First-principles data

PdTeBrCl (space group P-1); r2SCAN+rVV10; V/N 25.5 Å³ per atom